With transition-state theory on ωB97M-V//r2SCAN+rVV10, we obtain for the reaction O-H* + SiH2I2 → O-SiHI2* + H2 on methylated a-SiO₂ representing SiOCH, with surface densities of 2.8 nm⁻² for Si-CH₃ and 1.4 nm⁻² for OH (1.45 nm² cell, gas at 10 Pa) (remark: r2SCAN+rVV10 missed its lab check on sticking probabilities; one patch of a glass that a learned potential made; the slab may have a lower form; with estimated vibrations) a log10 of net reaction events per site per second at 150 °C, disregarding competing reactions of -13.8, a log10 of net reaction events per site per second at 250 °C, disregarding competing reactions of -11.6, a log10 of net reaction events per site per second at 350 °C, disregarding competing reactions of -10.0 and a log10 of net reaction events per site per second at 450 °C, disregarding competing reactions of -8.9.